Simulation summary

Rb2Cd2OSe2 (C2/m) by mBEEF -> reciprocal of the direction-averaged inverse hole effective mass 0.796 m_0
Mg7In (P-6m2) by SCAN -> formation enthalpy -0.1 eV atom⁻¹
Au2InSnBiSb (P-4m2) by r2SCAN -> lattice parameter a 4.811 Å, lattice parameter c 6.777 Å, ρ_calc 10.14 g cm⁻³, avg. NN distance rNN 2.914 Å, average distance between Sn and its 4 nearest neighbours 2.850 Å, average distance between Bi and its 4 nearest neighbours 3.041 Å
Bi3InSe3Te3 (R3m) by PET-MAD-S 1.6+D3(BJ) (machine-learned potential) -> incompressibility 35 GPa
ZnBi2F8 (C2/m) by HSE06 (remark: without LO-TO splitting) -> highest-frequency Γ mode without LO–TO splitting 527 cm-1
LaAgO (P4/nmm) by LDA -> Voigt–Reuss–Hill shear modulus 24.85 GPa, Young's modulus (Voigt–Reuss–Hill average) 67.02 GPa, second-order elastic constant C11 121.5 GPa, second-order elastic constant C12 53.24 GPa, second-order elastic constant C13 52.53 GPa, second-order elastic constant C33 106.4 GPa
scheelite-type ZrSiO4 by HSE06 -> calculated E_gap 6.0 eV [experimental value: ZrSiO4 (amorphous): band gap 6.0 eV]
Co4AlIn2Ge (Pmmm), +1.5% (001) biaxial strain by CHGNet 0.3.0 (machine-learned potential) -> total energy per atom referenced to zero strain 3.696 meV per atom, mean in-plane stress σ∥ (positive = tensile) 2.994 GPa
Ga3AlNP3 (Pmm2) by evGW@r2SCAN -> calculated E_gap 1.8 eV
MgSnAs2 (Pna2_1) by r2SCAN -> min. optical phonon freq. at Γ (imag. as negative) 48.81 cm-1
ScGe2SbSe2S3 (Cm) by HSE06 -> ρ_calc 4.248 g cm⁻³, avg. NN distance rNN 2.485 Å, lattice parameter a 12.50 Å, unit-cell parameter b 5.508 Å, lattice parameter c 8.787 Å, conventional unit cell angle β 133.0 °
Ta2PdAu3 (P4mm) by OFR2 -> formation enthalpy -0.1 eV atom⁻¹
GeSi5 (P3m1) by r2SCAN -> min. optical phonon freq. at Γ (imag. as negative) 91.26 cm-1, average lattice thermal conductivity at 300 K 72.62 W/m-K, κph(300 K) perpendicular to the c axis 81.83 W/m-K, lattice thermal conductivity parallel to c (300 K) 54.20 W/m-K, Tr(κL)/3 at 300 K with zero isotopic mass variance 82.34 W/m-K
PbGe3O8 (Cmmm) by r2SCAN -> ρ_calc 7.332 g cm⁻³, avg. NN distance rNN 1.916 Å, lattice parameter a 6.361 Å, unit-cell parameter b 6.517 Å, lattice parameter c 6.044 Å, Pb-site bond length averaged over the 6 nearest neighbours 2.115 Å
CGe2Si5 (I-42m) by PBEsol -> formation enthalpy 0.1 eV atom⁻¹
ScAu4Sn (F-43m) by PBEsol -> incompressibility 127 GPa
Hf3ZrC2N2 (P4mm) by PBEsol -> bulk resistivity at room temperature 12 μΩ cm
ZnCd2Al3Bi3Se3 (Cm) by r2SCAN+D3(BJ)-ATM -> formation enthalpy -0.4 eV atom⁻¹
WNbCN (Pmma) by HSE06 (remark: doubtful: it includes the strain energy of another functional's geometry) -> formation enthalpy -0.5 eV atom⁻¹
CuAgZnSiSTe3 (P1), +1.6% biaxial strain in the (001) plane by r2SCAN -> calculated E_gap 0.5 eV
NiP (Cmcm), fixed MoP cell by r2SCAN -> min. optical phonon freq. at Γ (imag. as negative) -171.1 cm-1
BaAu2O4 (I4_1/a), +1.2% [001] uniaxial strain by WC -> total energy per atom referenced to zero strain 1.063 meV per atom, longitudinal stress in uniaxial tension (+) or compression (−) 1.906 GPa
Ca2La4CoNi3 (Cm) by LDA (remark: doubtful: it includes the strain energy of another functional's geometry) -> formation enthalpy -0.2 eV atom⁻¹
rhombohedral LiNbO3 (R3c), pressure: 12 GPa by PBEsol+DMFT -> maximum long-time d-shell magnetic moment in the paramagnetic phase 0.006 μB, maximum instantaneous local moment of a d shell 1.356 μB
Rb2GeF4Br2 (I4/mmm), +2.25% (100) biaxial strain by r2SCAN -> calculated minimum direct band gap 4.594 eV
MgAu2Al (P4/mmm) by PET-OMAD-S (machine-learned potential) -> volume per atom 16 Å³/atom
AuAl (P-6m2) by HSE06 -> DOS within ~0.2 eV of EF 0.241 states/eV per atom, Fermi-surface average of vF 13.52 10⁵ m/s
CuAl2-type CuIn2 (I4/mcm) by PET-OMat-S (machine-learned potential) (remark: without LO-TO splitting) -> highest-frequency Γ mode without LO–TO splitting 160 cm-1
LiCaBN2 (I-4m2) by PET-OMAD-S (machine-learned potential) -> second-order elastic constant C44 5.71 GPa, polycrystalline Poisson's ratio ν (Hill average) 0.402, isotropic aggregate VP 6.609 km/s, polycrystalline transverse sound velocity 2.674 km/s, Debye temperature from elastic constants 358.4 K
Ni9Cu2Ag (C2/m) by MACE-MPA-0 (machine-learned potential) -> polycrystalline transverse sound velocity 2.858 km/s, Debye temperature from elastic constants 419.9 K
RbCdInF6 (P312) by PBEsol -> εs 5
Sc3Zr2TiCo6 (Cmmm) by PBEsol -> magnetic moment per atom 0.2 μ_B/atom